{"compound": "ZnSnO3 glass", "system": "reaction Sn-O + H2O → Sn-OH + H-O of one molecule with one Sn-O bond, at one 2.29 Å bond picked for a low product, with the attacked Sn bonded to 6 O, and the leaving O to 2 Zn and 2 Sn at angles of 97°, 102° and 133° to the bond, at the transition state", "method": "r2SCAN+rVV10", "remark": "a learned potential made the glass; other bonds change too; the attacked bond doesn't fully break", "net Bader charge of the tin atom under attack [e]": 2.56, "Bader effective charge of the departing O atom [e]": -1.30, "net atomic charge of the molecule's O from Bader analysis [e]": -1.31, "Bader charge on the transferred H atom [e]": 0.59}